r2SCAN ΔSCF run on diamond (carbon), substitutional Be atom neighboring a substitutional S atom (Be_C–S_C), charge 0, atom: Be with 3 C at 1.61 Å and 1 S at 1.76 Å, part of the defect (remark: such values missed their lab check, which had only other elements; one k-point can split like atoms by about 0.3 eV; functionals differ on Be's initial-state shifts) finished: initial-state contribution to the Be 1s core-level shift relative to substitutional Be on the C site in charge state -2 = 3.24 eV, final-state relaxation contribution to the Be 1s BE shift (reference: Be on the C sublattice at charge -2) = -0.05 eV